{"compound": "SrAu2Se2", "space_group": "I4_1/amd", "method": "DFT-r2SCAN", "remark": "with most of the surface rearranged", "contribution of {001} to the surface area of the equilibrium crystal shape (ECS) [%]": 10.3}
{"compound": "In2AsS", "space_group": "P4/mmm", "method": "r²SCAN+rVV10", "contribution of {001} to the surface area of the equilibrium crystal shape (ECS) [%]": 16}
{"compound": "ThCu2Ga2", "space_group": "P4/nmm", "method": "DFT-r2SCAN", "contribution of {001} to the surface area of the equilibrium crystal shape (ECS) [%]": 1.1}
{"compound": "Rb3CuSe2", "space_group": "R-3c", "system": "face: (0 0 1)", "method": "r²SCAN+rVV10", "contribution of {001} to the surface area of the equilibrium crystal shape (ECS) [%]": 0.0}
{"compound": "palladium(II) selenide (PdSe)", "space_group": "P4_2/m", "method": "r²SCAN+rVV10", "remark": "with most of the surface rearranged", "contribution of {001} to the surface area of the equilibrium crystal shape (ECS) [%]": 0.0}
{"compound": "Y2SiTe", "space_group": "I4_1/amd", "method": "DFT-r2SCAN", "contribution of {001} to the surface area of the equilibrium crystal shape (ECS) [%]": 21.5}
{"compound": "LaMgSi", "space_group": "I4/mmm", "method": "r²SCAN+rVV10", "contribution of {001} to the surface area of the equilibrium crystal shape (ECS) [%]": 35.5}
{"compound": "Zr3As", "space_group": "P42/n", "method": "DFT-r2SCAN", "contribution of {001} to the surface area of the equilibrium crystal shape (ECS) [%]": 3.8}
{"compound": "SrCdGa3", "space_group": "I-4m2", "method": "r²SCAN+rVV10", "contribution of {001} to the surface area of the equilibrium crystal shape (ECS) [%]": 0.1}
{"compound": "zinc-blende GaAs", "space_group": "F-43m", "method": "r²SCAN+rVV10", "contribution of {001} to the surface area of the equilibrium crystal shape (ECS) [%]": 0.0}
{"compound": "Ga4AsSe3", "space_group": "I4/mmm", "method": "r²SCAN+rVV10", "remark": "with most of the surface rearranged", "contribution of {001} to the surface area of the equilibrium crystal shape (ECS) [%]": 15}
{"compound": "Sm2Pd2Cd", "space_group": "P4/mbm", "method": "r²SCAN+rVV10", "contribution of {001} to the surface area of the equilibrium crystal shape (ECS) [%]": 2.1}
{"compound": "Ruddlesden-Popper Sr3Mo2O7", "space_group": "I4/mmm", "system": "face: (0 0 1)", "method": "DFT-PBEsol", "contribution of {001} to the surface area of the equilibrium crystal shape (ECS) [%]": 38.6}
{"compound": "Al2BiSb", "space_group": "I-42d", "method": "r²SCAN+rVV10", "contribution of {001} to the surface area of the equilibrium crystal shape (ECS) [%]": 0.0}
{"compound": "palladium monotelluride (PdTe)", "space_group": "P4_2/m", "method": "r²SCAN+rVV10", "remark": "with most of the surface rearranged", "contribution of {001} to the surface area of the equilibrium crystal shape (ECS) [%]": 9}
{"compound": "Sc2Ir5BeB2", "space_group": "P4/mbm", "method": "DFT-r2SCAN", "contribution of {001} to the surface area of the equilibrium crystal shape (ECS) [%]": 0.7}
{"compound": "PbSi3", "space_group": "P-4m2", "system": "face: (0 0 1)", "method": "DFT-r2SCAN", "remark": "with most of the surface rearranged", "contribution of {001} to the surface area of the equilibrium crystal shape (ECS) [%]": 4.2}
{"compound": "perovskite calcium titanate", "space_group": "Pnma", "system": "face: (0 0 1)", "method": "DFT-r2SCAN", "contribution of {001} to the surface area of the equilibrium crystal shape (ECS) [%]": 0.0}
{"compound": "Y4ScN4", "space_group": "I4/m", "method": "DFT-r2SCAN", "contribution of {001} to the surface area of the equilibrium crystal shape (ECS) [%]": 29.4}
{"compound": "Y4Ga2O", "space_group": "I4/mmm", "method": "DFT-r2SCAN", "contribution of {001} to the surface area of the equilibrium crystal shape (ECS) [%]": 21.3}
{"compound": "AcIr2Al2", "space_group": "P4/nmm", "method": "DFT-r2SCAN", "contribution of {001} to the surface area of the equilibrium crystal shape (ECS) [%]": 7.2}
{"compound": "calcium copper oxychloride (Ca2CuO2Cl2)", "space_group": "I4/mmm", "method": "r²SCAN+rVV10", "contribution of {001} to the surface area of the equilibrium crystal shape (ECS) [%]": 63.6}